Calculated properties

gaseous B(CF3)2, name: bis(trifluoromethyl)boron
functional: G0W0@ωB97X-D3(BJ)//ωB97X-D3(BJ)
remark: not checked against measurements
E$_{B}$ of occupied level 7 (numbered from the HOMO, degenerate levels grouped): 16.5 eV
E$_{B}$ of occupied level 8 (numbered from the HOMO, degenerate levels grouped): 17.4 eV
E$_{B}$ of occupied level 9 (numbered from the HOMO, degenerate levels grouped): 20.2 eV
E$_{B}$ of occupied level 10 (numbered from the HOMO, degenerate levels grouped): 20.7 eV
E$_{B}$ of occupied level 11 (numbered from the HOMO, degenerate levels grouped): 21.6 eV
E$_{B}$ of occupied level 12 (numbered from the HOMO, degenerate levels grouped): 24.2 eV

gaseous Ga(OAc)2, name: bis(acetato)gallium
functional: G0W0@ωB97X-D3(BJ)//ωB97X-D3(BJ)
remark: not checked against measurements
E$_{B}$ of occupied level 7 (numbered from the HOMO, degenerate levels grouped): 13.6 eV
E$_{B}$ of occupied level 8 (numbered from the HOMO, degenerate levels grouped): 14.1 eV
E$_{B}$ of occupied level 9 (numbered from the HOMO, degenerate levels grouped): 14.7 eV
E$_{B}$ of occupied level 10 (numbered from the HOMO, degenerate levels grouped): 14.8 eV
E$_{B}$ of occupied level 11 (numbered from the HOMO, degenerate levels grouped): 16.2 eV
E$_{B}$ of occupied level 12 (numbered from the HOMO, degenerate levels grouped): 16.4 eV

gaseous Ta(SH)4, name: tetrakis(sulfanyl)tantalum
functional: G0W0@ωB97X-D3(BJ)//ωB97X-D3(BJ)
remark: not checked against measurements
E$_{B}$ of occupied level 7 (numbered from the HOMO, degenerate levels grouped): 11.3 eV
E$_{B}$ of occupied level 8 (numbered from the HOMO, degenerate levels grouped): 12.0 eV
E$_{B}$ of occupied level 9 (numbered from the HOMO, degenerate levels grouped): 14.1 eV
E$_{B}$ of occupied level 10 (numbered from the HOMO, degenerate levels grouped): 14.4 eV
E$_{B}$ of occupied level 11 (numbered from the HOMO, degenerate levels grouped): 14.7 eV
E$_{B}$ of occupied level 12 (numbered from the HOMO, degenerate levels grouped): 22.1 eV

gaseous Ni(CO)2(PF3), name: dicarbonyl(trifluorophosphine)nickel
functional: G0W0@ωB97X-D3(BJ)//ωB97X-D3(BJ)
remark: not checked against measurements
E$_{B}$ of occupied level 7 (numbered from the HOMO, degenerate levels grouped): 16.3 eV
E$_{B}$ of occupied level 8 (numbered from the HOMO, degenerate levels grouped): 16.3 eV
E$_{B}$ of occupied level 9 (numbered from the HOMO, degenerate levels grouped): 16.3 eV
E$_{B}$ of occupied level 10 (numbered from the HOMO, degenerate levels grouped): 17.5 eV
E$_{B}$ of occupied level 11 (numbered from the HOMO, degenerate levels grouped): 18.7 eV
E$_{B}$ of occupied level 12 (numbered from the HOMO, degenerate levels grouped): 19.3 eV